Computed values

Hf2Rh5Ge [Pbam]
functional: r2SCAN
hafnium 5d density of states at the Fermi energy per eV per hafnium atom: 0.12
rhodium 4d density of states at the Fermi energy per eV per rhodium atom: 0.57
germanium 4s density of states at the Fermi energy per eV per germanium atom: 0.021
germanium 4p density of states at the Fermi energy per eV per germanium atom: 0.12

Ba2YCu2InO7 [P4/mmm]
functional: r2SCAN+U
average Bader charge of Ba: 1.56 e
average Bader charge of Y: 2.24 e
average Bader charge of Cu: 1.08 e
average Bader charge of In: 1.71 e
average Bader charge of O: -1.32 e

Ag₂Mg₃I₈ [No. 12]
functional: r2SCAN+rVV10
Ag 4d PDOS per atom integrated over occupied states: 9.9
band center ε_4d − E_VBM of occupied Ag states: -2.78 eV
I 5p PDOS per atom integrated over occupied states: 5.6
band center ε_5p − E_VBM of occupied I states: -1.83 eV

NiRhZnGe [No. 119]
functional: r2SCAN
first-neighbor distance r(Ni–Ge): 2.58 angstrom
first-neighbor distance r(Ni–Zn): 2.58 angstrom
first-neighbor distance r(Rh–Zn): 2.58 angstrom

VMn2Ga5 [I4/mmm]
functional: r2SCAN
Ga 4p PDOS per atom integrated over occupied states: 2.3
centre of gravity of the occupied Ga 4p states with respect to the Fermi energy: -4.27 eV

Hf₂FePtBi₂ [No. 122], 57Fe Mössbauer spectrum
functional: r2SCAN
isomeric shift of Fe referred to alpha iron: 0.26 mm/s
electric quadrupole splitting at the iron nucleus: 0.07 mm/s
principal EFG component Vzz at the Fe site: 0.40 ×10²¹ V/m²
asymmetry parameter η of the Fe EFG tensor: 0.00

SrCaO₂ [No. 123]
functional: r2SCAN
average Bader charge of Sr: 1.52 e
average Bader charge of Ca: 1.54 e
average Bader charge of O: -1.53 e

Cu₃NiBr₈ [No. 12]
functional: r2SCAN+U+rVV10
formation energy per atom: -0.49 eV/atom